Calculated properties

low-density amorphous structure of InGaZnO4 at 4.75 grams per cubic centimetre, O atom (neighbours Zn at 1.96 Å (which has 4 O), Zn at 2.03 Å (4 O), In at 2.08 Å (3 O), Zn at 2.22 Å (5 O); 3.09 Å from the defect) at an O vacancy holding one H (charge +1; as H on metal; the missing O was bonded to 1 In, 1 Ga and 1 Zn; nearest metals In at 2.0 Å, Zn at 2.0 Å, Ga at 3.4 Å, In at 3.6 Å and Zn at 4.1 Å); HSE06 on r2SCAN geometries (remark: such values missed their lab check; a learned potential made the glass; the sign means little, as η is near 1); ¹⁷O C_Q 2.91 MHz; asymmetry ηQ of the quadrupole coupling tensor 0.95
amorphous SiO2 film surface with an areal OH density of 4.1/nm², reaction O-H* + MoCl5 → O-MoCl4* + HCl at a full inhibitor layer of methanesulfonic acid (bound by MeSO3H + OH* → CH3SO3* + H2O; 3.4 per nm²), A = 1.45 nm², P = 10 Pa; transition-state theory on HSE06-D3(BJ)//r2SCAN+rVV10 (remark: not checked against measurements; a higher saddle may lie on the way; one patch of a glass that a learned potential made; the slab has a lower form; with estimated vibrations); lg(k/s⁻¹) for the reaction starting from the adsorbed state, 400 °C -8.1